First-principles data

PET-OMat-S (machine-learned potential) run on HfTiMoPd (P4mm) (remark: without LO-TO splitting) finished: highest-frequency Γ mode without LO–TO splitting = 262 cm-1
HSE06 run on Y2OsNiGe4 (Amm2) (remark: without LO-TO splitting) finished: highest-frequency Γ mode without LO–TO splitting = 286 cm-1
r2SCAN run on NaEuAg2Cu2Ge4 (C222) (remark: without LO-TO splitting) finished: highest-frequency Γ mode without LO–TO splitting = 241 cm-1
MACE-MPA-0 (machine-learned potential) run on FeCoIn (P6_3/mmc) (remark: without LO-TO splitting) finished: highest-frequency Γ mode without LO–TO splitting = 235 cm-1
PET-OMAD-S (machine-learned potential) run on BaAl4 (I4/mmm), under biaxial strain of +1.5% in the (001) plane, other dimensions fixed (remark: without LO-TO splitting) finished: highest-frequency Γ mode without LO–TO splitting = 309 cm-1
PBEsol run on YTaO4 (P-4m2) (remark: without LO-TO splitting) finished: highest-frequency Γ mode without LO–TO splitting = 664 cm-1 [experiment: YTaO4 (M fergusonite (monoclinic)): highest zone-centre phonon = 825 cm⁻¹ (Raman-active modes only, Raman spectroscopy)]
SevenNet-0 (machine-learned potential) run on FeCo2Pt5 (Cmmm) (remark: without LO-TO splitting) finished: highest-frequency Γ mode without LO–TO splitting = 171 cm-1
MACE-MPA-0 (machine-learned potential) run on GaAl4BP6 (Cm) (remark: without LO-TO splitting) finished: highest-frequency Γ mode without LO–TO splitting = 486 cm-1
MACE-MPA-0 (machine-learned potential) run on Pb6SSeTe4 (Cm) (remark: without LO-TO splitting) finished: highest-frequency Γ mode without LO–TO splitting = 160 cm-1
SevenNet-l3i5 (machine-learned potential) run on NaAg3SnTe4 (P-43m) (remark: without LO-TO splitting) finished: highest-frequency Γ mode without LO–TO splitting = 148 cm-1
SevenNet-l3i5+D3(BJ) (machine-learned potential) run on La2CI2 (P-3m1) (remark: without LO-TO splitting) finished: highest-frequency Γ mode without LO–TO splitting = 343 cm-1
MACE-MPA-0+D3(BJ) (machine-learned potential) run on MgCdSn4O6 (Pm) (remark: without LO-TO splitting) finished: highest-frequency Γ mode without LO–TO splitting = 547 cm-1